DFT results

Q: What does PBEsol on HSE06 geometries give for a defect pair of Ti substituting for Hf and the O self-interstitial in monoclinic hafnium dioxide (space group P2_1/c, #14) (charge -1, spin 1/2, about C1 symmetry, nucleus: Hf with 7 O at 2.05 to 2.25 Å, 3.16 Å from the atom with the most spin) (remark: this charge is never the stable one; the isotropic part lacks core polarization)?
A: The isotropic ¹⁷⁷Hf hyperfine coupling a is -9.50 MHz and the axial ¹⁷⁷Hf hyperfine coupling b (A∥ = a + 2b) is -0.33 MHz.